| crystal | system | functional | remark | result |
|---|---|---|---|---|
| bare InAs(110) | etch step (*As)2(*AsH)InF → the surface without it + InF(g) (InF leaving; once the site has reacted with 1 HF), 1.57 nm² cell | RPBE//r2SCAN+rVV10 | not checked against measurements; it's only for a move to another site; the saddle may be that of another motion | activation energy Ea 1.84 eV; reverse activation barrier relative to the adsorbed products 0.90 eV; overall barrier height with desorption, max(Ej − Ei) for state j after state i 1.84 eV |
| hydroxylated α-cristobalite SiO₂(101) (single silanols, 4.9 OH/nm²) | reaction Ge-O-H* + SiCl4 → Ge-O-SiCl3* + HCl (next cycle's ligand exchange; following O-H* + GeCl4 → O-GeCl3* + HCl and then O-GeCl3* + H2O → O-GeCl2(OH)* + HCl and then O-GeCl2(OH)* + H2O → O-GeCl(OH)2* + HCl and then O-GeCl(OH)2* + H2O → O-Ge(OH)3* + HCl; the grafted Ge is bonded to one O of the surface), lateral cell size 1.63 nm² | RPBE//r2SCAN+rVV10 | r2SCAN+rVV10 missed its lab check on barriers; a lower path may exist | intrinsic activation energy (adsorbed state to transition state) 1.04 eV; transition-state energy relative to the separated reactants 1.29 eV; activation barrier for the reverse reaction, starting from the adsorbed products 1.19 eV; overall kinetic barrier (largest E_later − E_earlier over all pairs of states, counting desorption) 1.29 eV |
| fluorinated monoclinic ZrO2(-111), with 18.0 F per nm² | ligand transfer F* + NbCl5 → Cl* + NbFCl4, which hands Cl to a top Zr atom (originally bonded to 5 F and 3 O), 1.33 nm² cell | rev-vdW-DF2//r2SCAN+rVV10 | r2SCAN+rVV10 missed its lab check on barriers; a higher saddle may lie on the way; the starting site has a lower form; the surface is metastable, as it has a lower form | barrier height measured from the adsorbed state 0.50 eV; transition-state energy relative to the separated reactants -0.07 eV; reverse activation barrier relative to the adsorbed products 0.03 eV |
| otherwise hydrogen-terminated Ge(001) 2x1 surface | reaction CH3* + H* → CH4(g) (recombinative desorption) at facing atoms of two dimer rows (Ge-CH3 and Sn-H), lateral cell area of 2.56 nm² | HSE06-D3(BJ)//r2SCAN+rVV10 | r2SCAN+rVV10 missed its lab check on barriers | reaction barrier 2.18 eV; Ea,rev (from adsorbed products) 1.29 eV |
| SiOₓ (amorphous, x = 1.5, cell formula Si₄₄O₆₆) | reaction Si-O + H2 → Si-H + H-O of one molecule with one Si-O bond, for the bond that gave the lowest TS in the search | rev-vdW-DF2 on r2SCAN+rVV10 geometries | barely checked against measurements; the glass is a bond-switching model; probably about 0.2 eV too low, to judge by coupled cluster on molecules | reaction barrier measured from the molecule's most stable state beside the bond 1.92 eV |
| otherwise adsorbate-free GaN(10-10) surface | reaction Ga(CH3)3(g) + NH2* → NH(Ga(CH3)2)* + CH4(g) (exchange with a surface group; the two bonds swap partners) at a surface Ga atom, neighbouring N atom carrying H, lateral cell area 1.32 nm² | r2SCAN+rVV10 | not checked against measurements; a higher saddle may lie on the way; the saddle covers only a later part of the step | activation barrier from the start of the path 1.50 eV; transition-state energy relative to the separated reactants -1.50 eV |
| amorphous Si2N2O with 1.7 NH2, 3.4 OH and 3.4 NH per nm² | etch step (*N)(*O)2Si(NH2) + H2O(g) → (*O)2Si(NH2)(OH) + *NH (H2O breaking the Si-N back bond), at the Si that starts bonded to O at 1.63, O at 1.64, N at 1.71 and N at 1.72 Å, whose 1.72 Å bond breaks, 1.18 nm² cell | r2SCAN+rVV10 | this method missed its lab check on barriers; a higher saddle may lie on the way; its edge-sharing tetrahedra may be unusually reactive; one patch of a glass that a learned potential made; one site of one small amorphous model; the surface is metastable, as it has a lower form | barrier height ΔE‡ above the adsorbed pre-reaction complex 1.60 eV; transition-state energy relative to the separated reactants 0.68 eV; Ea,rev 0.71 eV |
| (0001) surface of β-Si₃N₄ with 6.0 NH₂ nm⁻² and 6.0 NH nm⁻² | etch step (*N)2SiF2 + H(g) → (*N)SiF2• + *NH (H• breaking the Si-N back bond, from the N side; once the site has reacted with 1 HF; the site also has a dative bond to *NH2), A = 1.50 nm² per surface cell | HSE06-D3(BJ)//r2SCAN+rVV10 | this method missed its lab check on barriers; semilocal DFT tends to lower or remove radicals' barriers | barrier height measured from the adsorbed state 0.61 eV; overall activation barrier (maximum energy increase from any state to a subsequent one) 0.61 eV |
| Co(0001) with 1.2 F per nm² on its terrace | etch step *CoF + *F → CoF2(g) (the Co is an adatom, and takes F from the terrace), 0.84 nm² cell | rev-vdW-DF2//r2SCAN+rVV10 | not checked against measurements | activation barrier relative to the initial state 0.40 eV |
| β-ZrF4(-111) | ligand transfer F* + SnCl4 → Cl* + SnFCl3, which hands Cl to a top Zr atom (originally bonded to 6 F), 1.80 nm² cell | RPBE//r2SCAN+rVV10 | r2SCAN+rVV10 missed its lab check on barriers; a lower path may exist; the saddle may be that of another motion | barrier height measured from the adsorbed state 0.82 eV; transition-state energy relative to the separated reactants 1.15 eV; reverse activation barrier relative to the adsorbed products -0.32 eV; overall barrier height with desorption, max(Ej − Ei) for state j after state i 1.47 eV |
| unpassivated clean InN(10-10) surface | reaction CBr4(g) → CBr3* + Br* (dissociative adsorption; CBr3 goes to the In atom and Br to the N atom) at two bonded surface atoms (bare In and bare N), lateral cell area of 1.61 nm² | RPBE//r2SCAN+rVV10 | r2SCAN+rVV10 missed its lab check on barriers | ΔE‡ (from the adsorbed state) 0.69 eV; transition-state energy relative to the separated reactants 0.54 eV; Ea,rev 1.12 eV |
| bare monoclinic HfO2(001) | etch step *HfF2 + HF(g) → *HfF2-F + H (on 1 O), where F is shared with Hf (HF splitting its H-F bond; once the site has reacted with 2 HF), 1.06 nm² cell | ωB97M-V//r2SCAN+rVV10 | not checked against measurements; a barrierless path may exist; a higher saddle may lie on the way; a lower path may exist; the saddle covers only a later part of the step; the saddle may be that of another motion; the surface is metastable, as it has a lower form | barrier height measured from the adsorbed state 0.36 eV; transition-state energy relative to the separated reactants -0.25 eV |
| Ge(100)-(2×1), with one SH and one H on each dimer, and every SH on the same side of the row | etch step (*Ge)2(*GeH)Ge(SH) + H2O(g) + H2O(g) → (*Ge)(*GeH)Ge(OH)(SH) + *GeH + H2O(g) (H2O breaking the Ge-Ge back bond, with a second H2O as the proton's relay), at a site where one Ge atom starts bonded to S at 2.26, Ge at 2.45, Ge at 2.46, Ge at 2.50 Å, 1.28 nm² cell | HSE06-D3(BJ)//r2SCAN+rVV10 | r2SCAN+rVV10 missed its lab check on barriers | barrier height measured from the adsorbed state 2.27 eV; transition-state energy relative to the separated reactants 1.35 eV; reverse activation barrier relative to the adsorbed products 1.01 eV |
| bare Al(111) | reaction AlMe3 → AlMe2* + Me* (dissociative adsorption), 1.10 nm² cell | r2SCAN+rVV10 | this method missed its lab check on barriers | ΔE‡ (from the adsorbed state) 0.24 eV; transition-state energy relative to the separated reactants -0.44 eV; Ea,rev 0.04 eV; effective energy barrier (largest climb from any state to any later state on the path) 0.24 eV |
| Si(100)-(2×1), with one H on each dimer atom | reaction Si-H* + GaEt3 → Si-Et* + GaHEt2 (ligand's swap with surface hydrogen), 1.18 nm² cell | RPBE//r2SCAN+rVV10 | not checked against measurements | intrinsic activation energy (adsorbed state to transition state) 1.47 eV; transition-state energy relative to the separated reactants 1.87 eV; activation barrier for the reverse reaction, starting from the adsorbed products 1.19 eV; overall kinetic barrier (largest E_later − E_earlier over all pairs of states, counting desorption) 1.87 eV |
| bare rutile GeO2(110) | etch step *GeF + HF(g) → *GeF-F + H (on 1 O) (HF splitting its H-F bond; once the site has reacted with 1 HF), 1.07 nm² cell | RPBE//r2SCAN+rVV10 | not checked against measurements; a higher saddle may lie on the way; other bonds change too; sensitive to the slab's thickness | barrier height ΔE‡ above the adsorbed pre-reaction complex 0.78 eV; transition-state energy relative to the separated reactants 0.54 eV; Ea,rev 0.31 eV |
| amorphous WO3 | reaction W-O + NH3 → W-NH2 + H-O of one molecule with one W-O bond, at one 1.94 Å bond picked for a low transition state, with the attacked W bonded to 5 O, and the leaving O to 2 W at an angle of 105° to the bond | PBE0-D3(BJ) on r2SCAN+rVV10 geometries | barely checked against measurements; a learned potential made the glass; other bonds change too; its cells are open ones, with large voids; probably about 0.2 eV too low, to judge by coupled cluster on molecules; the search is unsure in glasses with a metal | reaction barrier measured from the molecule's most stable state beside the bond 0.90 eV |
| 4H-SiC(0001):OH (one OH per top Si) | reaction O-H* + WF6 → O-WF5* + HF (first ligand exchange), lateral cell area of 0.98 nm² | r2SCAN+rVV10 | this method missed its lab check on barriers; a lower path may exist; on the hexagonally stacked one of this polytype's two terraces | ΔE‡ (from the adsorbed state) 0.80 eV; transition-state energy relative to the separated reactants 0.49 eV; reverse barrier (from the adsorbed state) 0.81 eV; overall kinetic barrier for reaction and desorption (largest cumulative climb between any state and a later one) 0.80 eV |
| hydroxylated α-Al2O3(0001), with 15.3 bridging OH per nm² | reaction O-H* + SiHMe3 → O-SiMe3* + H2 (first ligand exchange), 1.37 nm² cell | HSE06-D3(BJ)//r2SCAN+rVV10 | r2SCAN+rVV10 missed its lab check on barriers | intrinsic activation energy (adsorbed state to transition state) 1.75 eV; transition-state energy relative to the separated reactants 1.17 eV; activation barrier for the reverse reaction, starting from the adsorbed products 0.82 eV; overall kinetic barrier (largest E_later − E_earlier over all pairs of states, counting desorption) 1.75 eV |
| Si0.5Ge0.5(100)-(2×1), with one H on each dimer atom | etch step (*Ge)2(*SiH)Ge• + HBr(g) → (*Ge)2(*SiH)GeBr + H(g) (the dangling bond taking Br from HBr), 1.22 nm² cell | r2SCAN+rVV10 | this method missed its lab check on barriers; a lower path may exist; no saddle was found; one random arrangement of the alloy; semilocal DFT tends to lower or remove radicals' barriers | barrier height ΔE‡ above the adsorbed pre-reaction complex 0.87 eV |
| AlN(10-10) passivated with one NH₂ group per top-layer Al and one H atom per top-layer N | reaction N-AlMe2* + H → N-AlMe(CH2)* + H2 (hydrogen abstraction by a radical; following N-H* + AlMe3 → N-AlMe2* + CH4; the grafted Al is bonded to one N and one NH2 of the surface), lateral cell size 0.93 nm² | HSE06-D3(BJ)//r2SCAN+rVV10 | not checked against measurements | intrinsic activation energy (adsorbed state to transition state) 0.33 eV |
| a-Si:H (10% H, H₁₂Si₁₀₈ cell) | reaction Si-Si + HCl → Si-Cl + H-Si of one molecule with one Si-Si bond, at one reaction site screened for a low transition-state energy, with a 2.29 Å bond, first shell of attacked Si: 4 Si, of leaving Si: 4 Si at 62°, 111° and 138° from that bond | r2SCAN+rVV10 | barely checked against measurements; a learned potential made the glass; probably about 0.2 eV too low, to judge by coupled cluster on molecules; the attacked bond doesn't fully break | reaction barrier measured from the molecule's most stable state beside the bond 0.11 eV |
| hydroxylated bixbyite Y₂O₃(111) with 3.1 bridging OH/nm² | reaction O-H* + TiCl4 → O-TiCl3* + HCl (first ligand exchange), lateral cell area of 1.94 nm² | ωB97M-V//r2SCAN+rVV10 | r2SCAN+rVV10 missed its lab check on barriers; a lower path may exist | ΔE‡ (from the adsorbed state) 0.92 eV; transition-state energy relative to the separated reactants -2.37 eV; Ea,rev (from adsorbed products) 0.09 eV |
| clean AlAs(110) | reaction Ga(C2H5)3(g) → Ga(C2H5)2* + C2H5* (dissociative adsorption; Ga(C2H5)2 goes to the As atom and C2H5 to the Al atom) at two bonded surface atoms (bare Al and bare As), 1.36 nm² cell | r2SCAN+rVV10 | this method missed its lab check on barriers; a lower path may exist | ΔE‡ (from the adsorbed state) 0.23 eV; transition-state energy relative to the separated reactants -1.34 eV; Ea,rev 0.56 eV; effective energy barrier (largest climb from any state to any later state on the path) 0.23 eV |
| hydroxylated w-ZnO(10-10) (3.0 terminal OH, 3.0 bridging OH and 3.0 H₂O per nm²) | reaction O-H* + ZrCp(NMe2)3 → O-Zr(C5H5)(NMe2)2* + HNMe2 (first ligand exchange), lateral cell area of 1.34 nm² | rev-vdW-DF2//r2SCAN+rVV10 | r2SCAN+rVV10 missed its lab check on barriers; a higher saddle may lie on the way; the saddle covers only a later part of the step; the saddle may be that of another motion | activation barrier from the start of the path 0.42 eV; transition-state energy relative to the separated reactants -0.78 eV; overall kinetic barrier for reaction and desorption (largest cumulative climb between any state and a later one) 0.42 eV |
| a-Ta₃N₅ | reaction Ta-N + NH3 → Ta-NH2 + H-N of one molecule with one Ta-N bond, one representative bond of length 2.04 Å between the attacked Ta (bound to 6 N) and the departing N (bound to 4 Ta, at 99°, 112° and 127° to the bond) | PBE0-D3(BJ) on r2SCAN+rVV10 geometries | barely checked against measurements; a learned potential made the glass; other bonds change too; probably about 0.2 eV too low, to judge by coupled cluster on molecules; the search is unsure in glasses with a metal; includes the molecule's move from another atom, where it may react more easily; the attacked bond doesn't fully break | reaction barrier measured from the molecule's most stable state beside the bond 3.40 eV |
| amorphous GeS2 | reaction S-S + H2 → S-H + H-S of one molecule with one S-S bond, mean over 2 typical bonds | r2SCAN+rVV10 | barely checked against measurements; a learned potential made the glass; probably about 0.2 eV too low, to judge by coupled cluster on molecules; many such bonds gave no path | reaction barrier measured from the molecule's most stable state beside the bond 2.03 eV |
| fluorinated (010) surface of β-Ga₂O₃, with terminal and bridging F at 2.9 and 8.7 nm⁻² respectively | etch step *GaF2 + *O + HF(g) + H2O(g) → *GaF2-F + *O-H + H2O(g) (HF splitting its H-F bond over GaF2 and O, with H2O as the proton's relay), at a site with one Ga that starts bonded to F at 1.75, F at 1.99, O at 1.87, O at 1.87 and O at 2.05 Å, 1.37 nm² cell | RPBE//r2SCAN+rVV10 | not checked against measurements; a barrierless path may exist; a higher saddle may lie on the way; the surface is metastable, as it has a lower form | barrier height ΔE‡ above the adsorbed pre-reaction complex 1.12 eV; transition-state energy relative to the separated reactants -0.16 eV; overall barrier height (greatest energy of any state above any preceding one, desorption steps included) 1.37 eV |
| H-covered InP(001)-2×2 | reaction In(CH3)3(g) + H* → In(CH3)2* + CH4(g) (exchange with a surface group; the molecule's C atom bonds to the surface group's H atom, and the rest of the molecule stays on the surface) at a surface P atom, 1 H/dimer, cell area 1.39 nm² | ωB97M-V//r2SCAN+rVV10 | not checked against measurements | ΔE‡ (from the adsorbed state) 1.17 eV; transition-state energy relative to the separated reactants 0.13 eV; Ea,rev (from adsorbed products) 1.96 eV |
| δ-ZnCl₂ (100) slab | ligand transfer Cl* + Sn(acac)2 → acac* + SnCl(acac), which hands acac to a top Zn atom (originally bonded to 4 Cl), A = 1.82 nm² per surface cell | HSE06-D3(BJ)//r2SCAN+rVV10 | r2SCAN+rVV10 missed its lab check on barriers; a lower path may exist; no saddle was found | barrier height measured from the adsorbed state 1.08 eV |
| otherwise clean GaAs(001) with the β2(2×4) reconstruction | reaction SiH3* → SiH2* + H* (decomposition of an adsorbed fragment; the group's H moves to a surface As atom that is three or more bonds from its site, and its Si atom bonds to a surface Ga atom that is two bonds from its site) at a threefold atom at the trench's edge and the dimer atom that it bears (Ga-SiH3 and As-H), lateral cell area of 2.55 nm² | ωB97M-V//r2SCAN+rVV10 | r2SCAN+rVV10 missed its lab check on barriers | reaction barrier 2.25 eV; Ea,rev 1.27 eV |
| fluorinated In₂O₃(111) surface of the bixbyite phase at a F coverage of 3.4 nm⁻² | ligand transfer F* + SiCl2(CH3)2 → Cl* + SiFCl(CH3)2, which hands Cl to a top In atom (originally bonded to 3 O and 3 F), A = 1.78 nm² per surface cell | ωB97M-V//r2SCAN+rVV10 | r2SCAN+rVV10 missed its lab check on barriers; the reagent may bind far more strongly at the surface's O | barrier height measured from the adsorbed state 0.76 eV |